| Crystal | System | Method | Remark | Result |
|---|---|---|---|---|
| clean rutile TiO₂(110) | surface O atom (bonded to 2 Ti, and to Si of the adsorbate; 0.2 Å above the adsorbate-free surface's top heavy atom) beside the adsorbed product of the step Si2Cl6 → SiCl3* + SiCl3* (SiCl3 = trichlorosilyl), surface coverage 0.87 nm⁻² | r2SCAN+rVV10 | the product may have lower forms | length of the shortest oxygen–titanium bond 2.13 Å; longest O–Ti bond length 2.14 Å; O–Si bond length to the adsorbate 1.62 Å |
| (111)-oriented TiN with O on every N site of the next growth layer and H attached to one of every three such O atoms | surface O atom (bonded to 3 Ti, and to Hf of the adsorbate; 0.2 Å above the adsorbate-free surface's top heavy atom) beside reacted Hf(NMe2)4 (turned into C8H27HfN4 (with H3 from the slab, on O)), surface coverage 0.62 nm⁻² | r2SCAN+rVV10 | an idealized termination; other products may be lower | length of the shortest oxygen–titanium bond 2.18 Å; longest O–Ti bond length 2.19 Å; O–Hf bond length to the adsorbate 2.05 Å |